1. elementary step *CH₃CH(CH₃)OH → *CH₃CH(CH₃)O + *H on Ir(111) in the presence of 1.9 adsorbed MeCp per nm², in-plane cell area 1.61 nm²: harmonic transition-state theory on optB88-vdW//rev-vdW-DF2 (remark: the same calculation in rev-vdW-DF2 missed its lab check on clean surfaces' barriers; may be too fast, as any rise to the separated fragments isn't counted) log10 k_fwd (s⁻¹) at 200 °C 6.9, log10 k_fwd (s⁻¹) at 300 °C 7.7, log10 k_fwd (s⁻¹) at 400 °C 8.3
2. decomposition of surface-bound RuOF₄ to surface-bound RuOF₃ and F on Ru(0001) with 15.7 coadsorbed Zn atoms per nm², in-plane cell area 1.02 nm²: harmonic transition-state theory on RPBE//rev-vdW-DF2 (remark: an adsorbed state may be short-lived; the barrier may be far too high, as the path may not begin at the reactant's lowest pose; may be too fast, as any rise to the separated fragments isn't counted) log10 k_fwd (s⁻¹) at 200 °C 2.4, log10 k_fwd (s⁻¹) at 300 °C 4.1, log10 k_fwd (s⁻¹) at 400 °C 5.3
3. reaction Rh(EtCp)(chd)* + O* → Rh(cyclo[C(CHCH3)CHCHCHCH])(chd)* + OH* on Rh(211) precovered with 7.9 O per nm², 1.78 nm² cell, chd: 1,3-cyclohexadiene: harmonic transition-state theory on optB88-vdW//rev-vdW-DF2 (remark: the same calculation in rev-vdW-DF2 missed its lab check on clean surfaces' barriers; the layer rearranges into a higher form than its reference, and a lower one may exist; an adsorbate's ring lies on the surface, and has nearly left its metal; may be too fast, as any rise to the separated fragments isn't counted) log10 of the forward rate constant in site⁻¹ s⁻¹ at 200 °C and unit coverages 2.1, log10 of the forward rate constant in site⁻¹ s⁻¹ at 300 °C and unit coverages 4.1, log10 of the forward rate constant in site⁻¹ s⁻¹ at 400 °C and unit coverages 5.5
4. MoO(acac)* → MoO* + acac* on Mo(321), acac: acetylacetonate: harmonic transition-state theory on r²SCAN+rVV10//rev-vdW-DF2 (remark: the same calculation in rev-vdW-DF2 missed its lab check on barriers) log10 k_fwd (s⁻¹) at 200 °C 4.9, log10 k_fwd (s⁻¹) at 300 °C 6.4, log10 k_fwd (s⁻¹) at 400 °C 7.4, lg(k_rev/s⁻¹) at 300 °C, site-normalised, unit coverages 8.6